DFT results

WNb3S7Te [Pm, No. 6], biaxially strained by +2.4% in the (001) plane
functional: DFT-HSE06
electronic DOS in a window of about ±0.4 eV centered on the Fermi energy: 0.367 states/eV per atom

PtRhNiAl3 [P4mm, No. 99]
functional: r2SCAN+SOC
electronic DOS in a window of about ±0.4 eV centered on the Fermi energy: 0.380 states/eV per atom
E − E(I4/mmm ordering): 9.926 meV atom⁻¹

ZrB12 [Fm-3m], +1.2% biaxial strain in the (111) plane
functional: DFT-r2SCAN
electronic DOS in a window of about ±0.4 eV centered on the Fermi energy: 0.098 states/eV per atom
elastic strain energy: 4.414 meV atom⁻¹
average in-plane stress (tensile positive): 7.418 GPa

HfZrMo2Si2 [Pmn21, No. 31]
functional: DFT-HSE06
electronic DOS in a window of about ±0.4 eV centered on the Fermi energy: 0.337 states/eV per atom